DFT results

InGaAl3N5 (R3m), +3% biaxial strain in the (0001) plane, other dimensions held
functional: r2SCAN meta-GGA
ΔE vs. the undeformed cell: 27.86 meV atom⁻¹
mean in-plane stress (negative in compression): 12.27 GPa

Ga2S2Te (I41md), uniaxial strain ∥ [100]: +1.5%
functional: r2SCAN meta-GGA
ΔE vs. the undeformed cell: 1.104 meV atom⁻¹
σ (uniaxial, tension positive): 0.904 GPa

ordered Ti2Mo0.5W0.5Al3 (C2/m), +1.6% strain along [010], no Poisson relaxation
functional: PET-OMat-S (machine-learned potential)
ΔE vs. the undeformed cell: 2.628 meV atom⁻¹
σ (uniaxial, tension positive): 3.274 GPa

CaWO4 (I41/a), +1.5% biaxial strain in the (001) plane, other dimensions held
functional: PET-MAD-S 1.6 (machine-learned potential)
ΔE vs. the undeformed cell: 3.754 meV atom⁻¹
mean in-plane stress (negative in compression): 2.952 GPa